crystal & symmetry & theory & compression modulus [GPa] & lab value \\
\hline
Nb2 Ta2 W5 & Immm & PET-OMat-S (machine-learned potential) & 237 & - \\
Au2 Ba8 P1 & C2/m & PBEsol & 15 & - \\
Cu1 Pt8 & I4/mmm & r2SCAN & 261 & - \\
ordered Pt2AgSe0.5S2.5 & Cm & r2SCAN & 68 & - \\
YNb2O6 & C2/m & SevenNet-0 (machine-learned potential) & 103 & - \\
MnPd4Zn3 & Pmmm & PET-OMat-S (machine-learned potential) & 136 & - \\
niobium monocarbide (NbC) & Amm2 & SevenNet-0 (machine-learned potential) & 245 & NbC (NaCl type, Fm-3m): bulk modulus 311 GPa \\
C1 Ga1 Zr4 & P4/mcc & MACE-MPA-0 (machine-learned potential) & 113 & - \\
P1 Sc2 Te2 & R-3m & rVV10 & 39 & - \\
TiFePt2 & I4/mmm & EAM (force field) & 221 & - \\
Ag6 Se8 Sn1 Zr1 & Amm2 & PET-OMat-S (machine-learned potential) & 47 & - \\
trigonal rubidium hexafluorogermanate & - & r2SCAN+D3(BJ) & 34 & - \\